Simulation summary

PBE predicts that Sr2ScTaO6 (C2/m) has a GH of 76.90 GPa, a VRH Young's modulus of 197.0 GPa, a Poisson's ratio from the Hill-averaged bulk and shear moduli of 0.281, a polycrystalline P-wave velocity of 6.415 km/s and a speed of sound (shear waves, polycrystal) of 3.540 km/s.

PBEsol predicts that FeTaO4 (iron orthotantalate) (Cmmm) (remark: not the ground state) has a total magnetic moment per atom of 0.82 μB/atom.

EAM (force field) predicts that B11 ZrAg (P4/nmm) (-0.5% biaxial strain in the (100) plane) has a strain energy Es of 0.094 meV/atom and an average of the two in-plane principal stresses (tension taken as positive) of -0.148 GPa.

PBE predicts that CSi2 (C2/m) (biaxial ε∥ = -0.8%, (100) plane) has an atomic volume of 13.3 A^3/atom.